Simulation summary

r²SCAN run on WLu6O12 [R-3], at T = 600 K finished: 3rd-order/2nd-order force ratio in percent for thermal displacements with classical statistics = 21, percentage share of four-phonon interactions in the scattering of heat-conducting phonons = 22, wave-like tunneling share of κ_L in percent = 31
r²SCAN+rVV10 run on Ga2SbAs [I-42d], at T = 300 K finished: 3rd-order/2nd-order force ratio in percent for thermal displacements with classical statistics = 17, percentage share of four-phonon interactions in the scattering of heat-conducting phonons = 10, wave-like tunneling share of κ_L in percent = 1
r²SCAN run on Cu2Na2Si4O11 [P-1], at T = 300 K finished: 3rd-order/2nd-order force ratio in percent for thermal displacements with classical statistics = 14, percentage share of four-phonon interactions in the scattering of heat-conducting phonons = 21, wave-like tunneling share of κ_L in percent = 19
r²SCAN+rVV10 run on NbCuK2Se4 [Fddd], at T = 300 K finished: 3rd-order/2nd-order force ratio in percent for thermal displacements with classical statistics = 21, percentage share of four-phonon interactions in the scattering of heat-conducting phonons = 19, wave-like tunneling share of κ_L in percent = 17
r²SCAN run on YbCl2 [Pbca], at T = 300 K finished: 3rd-order/2nd-order force ratio in percent for thermal displacements with classical statistics = 23, percentage share of four-phonon interactions in the scattering of heat-conducting phonons = 7, wave-like tunneling share of κ_L in percent = 15
r²SCAN run on AlNaH4 [I4_1/a], at T = 300 K finished: 3rd-order/2nd-order force ratio in percent for thermal displacements with classical statistics = 21, percentage share of four-phonon interactions in the scattering of heat-conducting phonons = 20, wave-like tunneling share of κ_L in percent = 12
r²SCAN run on LaYO3 [Ibca], at 300 K finished: 3rd-order/2nd-order force ratio in percent for thermal displacements with classical statistics = 15, percentage share of four-phonon interactions in the scattering of heat-conducting phonons = 3, wave-like tunneling share of κ_L in percent = 10
r²SCAN+rVV10 run on MgBaSbF [P4/nmm], at T = 300 K finished: 3rd-order/2nd-order force ratio in percent for thermal displacements with classical statistics = 20, percentage share of four-phonon interactions in the scattering of heat-conducting phonons = 7, wave-like tunneling share of κ_L in percent = 2
r²SCAN run on V2ZnTe2O10 [P-1], at T = 600 K finished: 3rd-order/2nd-order force ratio in percent for thermal displacements with classical statistics = 20, percentage share of four-phonon interactions in the scattering of heat-conducting phonons = 16, wave-like tunneling share of κ_L in percent = 36
r²SCAN run on AlOsNbMg [F-43m], at T = 300 K finished: 3rd-order/2nd-order force ratio in percent for thermal displacements with classical statistics = 10, percentage share of four-phonon interactions in the scattering of heat-conducting phonons = 3, wave-like tunneling share of κ_L in percent = 2
r²SCAN run on In2GeS4 [Pnma], at T = 600 K finished: 3rd-order/2nd-order force ratio in percent for thermal displacements with classical statistics = 26, percentage share of four-phonon interactions in the scattering of heat-conducting phonons = 11, wave-like tunneling share of κ_L in percent = 20
r²SCAN run on YCuS2 [P3m1], at 300 K finished: 3rd-order/2nd-order force ratio in percent for thermal displacements with classical statistics = 21, percentage share of four-phonon interactions in the scattering of heat-conducting phonons = 19, wave-like tunneling share of κ_L in percent = 4
r²SCAN run on ULi6O6 [R-3m], at T = 300 K finished: 3rd-order/2nd-order force ratio in percent for thermal displacements with classical statistics = 16, percentage share of four-phonon interactions in the scattering of heat-conducting phonons = 5, wave-like tunneling share of κ_L in percent = 5
r²SCAN run on Mg2Al3TiS8 [R-3m], at 300 K finished: 3rd-order/2nd-order force ratio in percent for thermal displacements with classical statistics = 18, percentage share of four-phonon interactions in the scattering of heat-conducting phonons = 4, wave-like tunneling share of κ_L in percent = 6
r²SCAN+rVV10 run on BeCdSn2As4 [I-4], at 600 K finished: 3rd-order/2nd-order force ratio in percent for thermal displacements with classical statistics = 25, percentage share of four-phonon interactions in the scattering of heat-conducting phonons = 23, wave-like tunneling share of κ_L in percent = 2
r²SCAN run on BeZnSe2 [Pmn2_1], at T = 300 K finished: 3rd-order/2nd-order force ratio in percent for thermal displacements with classical statistics = 19, percentage share of four-phonon interactions in the scattering of heat-conducting phonons = 9, wave-like tunneling share of κ_L in percent = 0.00